Compound; Case; Theory; Remark; Result
clean W(110) surface; "Mo(CO)6 adsorbed on a full inhibitor layer of trichloro(propyl)silane (bound by Si(nPr)Cl3 → SiC3H7* + 3 Cl*; 1.3 per nm²), less one molecule per cell,, 1.48 nm² cell, gas at 10 Pa"; transition-state theory on rev-vdW-DF2//r2SCAN+rVV10; "not checked against measurements; the adsorbed molecule has taken so much charge that it has all but reacted; with estimated vibrations"; log10 of the equilibrium site occupancy (fraction of sites) by the intact molecule at 250 °C, neglecting reactions 0.0
a-Al₂O₃ (7.2 OH/nm²); "Mo(CO)6 adsorbed on a full inhibitor layer of trichloro(propyl)silane (bound by Si(nPr)Cl3 + H* → SiC3H7Cl2* + HCl; 2.7 per nm²), less one molecule per cell,, 1.11 nm² cell, gas at 10 Pa"; transition-state theory on HSE06-D3(BJ)//r2SCAN+rVV10; "not checked against measurements; one patch of a glass that a learned potential made; the slab has a lower form; with estimated vibrations"; log10 of the equilibrium site occupancy (fraction of sites) by the intact molecule at 250 °C, neglecting reactions -4.5
a-TiO₂ (4.1 OH/nm²); "tricarbonyl(trimethylenemethane)ruthenium adsorbed on a full inhibitor layer of pyridine (bound by pyridine + H* → C5H6N*; 1.4 per nm²), less one molecule per cell,, 1.46 nm² cell, gas at 10 Pa"; transition-state theory on r2SCAN+rVV10; "not checked against measurements; one patch of a glass that a learned potential made; with estimated vibrations"; log10 of the equilibrium site occupancy (fraction of sites) by the intact molecule at 250 °C, neglecting reactions -7.9
silicon (100) surface, 2×1 dimer reconstruction, with one hydrogen atom on each dimer atom; trichloro(cyclopentadienyl)hafnium adsorbed, 1.18 nm² cell, gas at 10 Pa; transition-state theory on optB88-vdW//r2SCAN+rVV10; not checked against measurements; log10 of the equilibrium site occupancy (fraction of sites) by the intact molecule at 250 °C, neglecting reactions -8.4
a-SiO₂ (4.1 OH/nm²); "ZrCl4 adsorbed on a full inhibitor layer of (dimethylamino)trimethylsilane (bound by SiMe3(NMe2) + H* → SiC3H9* + C2H7N; 2.8 per nm²), less one molecule per cell,, 1.45 nm² cell, gas at 10 Pa"; transition-state theory on r2SCAN+rVV10; "not checked against measurements; one patch of a glass that a learned potential made; the slab has a lower form; with estimated vibrations"; log10 of the equilibrium site occupancy (fraction of sites) by the intact molecule at 250 °C, neglecting reactions -4.1
clean Ru(0001) surface; "tricarbonyl(trimethylenemethane)ruthenium adsorbed on a full inhibitor layer of CF3COOH (bound by CF3COOH → C2O2F3* + ½ H2; 6.3 per nm²), less one molecule per cell,, 1.57 nm² cell, gas at 10 Pa"; transition-state theory on optB88-vdW//r2SCAN+rVV10; "not checked against measurements; with estimated vibrations"; log10 of the equilibrium site occupancy (fraction of sites) by the intact molecule at 250 °C, neglecting reactions -10.3
TiN(100) (clean surface); "(benzene)(1,3-cyclohexadiene)ruthenium adsorbed on a full inhibitor layer of aniline (bound by aniline → C6H6N* + ½ H2; 4.5 per nm²), less one molecule per cell,, 1.78 nm² cell, gas at 10 Pa"; transition-state theory on r2SCAN+rVV10; "not checked against measurements; its electronic state is in doubt; with estimated vibrations"; log10 of the equilibrium site occupancy (fraction of sites) by the intact molecule at 250 °C, neglecting reactions -8.3
amorphous MoO₃ with 4.1 × 10¹⁴ OH/cm² (model of Mo native oxide); tricarbonyl(trimethylenemethane)ruthenium adsorbed, 1.46 nm² cell, gas at 10 Pa; transition-state theory on HSE06-D3(BJ)//r2SCAN+rVV10; "not checked against measurements; one patch of a glass that a learned potential made"; log10 of the equilibrium site occupancy (fraction of sites) by the intact molecule at 250 °C, neglecting reactions -7.3
hydroxylated (1̄11) surface of monoclinic ZrO₂, with 4.5 bridging OH groups per nm²; "MoCl5 adsorbed on a full inhibitor layer of bis(dimethylamino)dimethylsilane (bound by SiMe2(NMe2)2 + H* → SiC4H12N* + C2H7N; 2.3 per nm²), less one molecule per cell,, 1.33 nm² cell, gas at 10 Pa"; transition-state theory on r2SCAN+rVV10; "not checked against measurements; with estimated vibrations"; log10 of the equilibrium site occupancy (fraction of sites) by the intact molecule at 400 °C, neglecting reactions 0.0
a-HfO₂ (6.7 OH/nm²); "tetrakis(tert-butoxo)hafnium adsorbed on a full inhibitor layer of bis(dimethylamino)dimethylsilane (bound by SiMe2(NMe2)2 + H* → SiC4H12N* + C2H7N; 1.7 per nm²), 1.19 nm² cell, gas at 10 Pa"; transition-state theory on HSE06-D3(BJ)//r2SCAN+rVV10; "not checked against measurements; crowded by its periodic images; one patch of a glass that a learned potential made; with estimated vibrations"; log10 of the equilibrium site occupancy (fraction of sites) by the intact molecule at 250 °C, neglecting reactions -5.6
amorphous Si3N4 with 4.3 NH2 and 4.3 NH per nm², carrying the product of RuO4 → RuO4* (with new covalent bonds); H2 adsorbed, 1.16 nm² cell, gas at 10 Pa; transition-state theory on optB88-vdW//r2SCAN+rVV10; "not checked against measurements; one patch of a glass that a learned potential made; the precursor's own reaction is doubtful; the slab has a lower form"; log10 of the equilibrium site occupancy (fraction of sites) by the intact molecule at 250 °C, neglecting reactions -7.5
clean Mo(110) surface; "bis(ethylbenzene)molybdenum adsorbed on a full inhibitor layer of (dimethylamino)trimethylsilane (bound by SiMe3(NMe2) → SiC5H14N* + ½ H2; 2.0 per nm²), less one molecule per cell,, 1.54 nm² cell, gas at 10 Pa"; transition-state theory on r2SCAN+rVV10; "not checked against measurements; a structure isn't fully relaxed; with estimated vibrations"; log10 of the equilibrium site occupancy (fraction of sites) by the intact molecule at 250 °C, neglecting reactions 0.0
clean Co(0001) surface; Hf(NO3)4 adsorbed, 0.84 nm² cell, gas at 10 Pa; transition-state theory on rev-vdW-DF2//r2SCAN+rVV10; "this method missed its lab check on desorption; a lower, reacted state exists"; log10 of the equilibrium site occupancy (fraction of sites) by the intact molecule at 250 °C, neglecting reactions 0.0
clean Cu(111) surface; (diisopropylamino)silane adsorbed, 0.88 nm² cell, gas at 10 Pa; transition-state theory on rev-vdW-DF2//r2SCAN+rVV10; this method missed its lab check on desorption; log10 of the equilibrium site occupancy (fraction of sites) by the intact molecule at 250 °C, neglecting reactions -7.4
a-Ta₂O₅ (4.7 OH/nm²); acetic acid adsorbed, 1.27 nm² cell, gas at 10 Pa; transition-state theory on r2SCAN+rVV10; "not checked against measurements; one patch of a glass that a learned potential made; the slab has a lower form"; log10 of the equilibrium site occupancy (fraction of sites) by the intact molecule at 250 °C, neglecting reactions -0.1
clean Pt(111) surface; bis(tert-butylimido)bis(dimethylamido)molybdenum adsorbed, 1.07 nm² cell, gas at 10 Pa; transition-state theory on r2SCAN+rVV10; its electronic state is in doubt; log10 of the equilibrium site occupancy (fraction of sites) by the intact molecule at 250 °C, neglecting reactions 0.0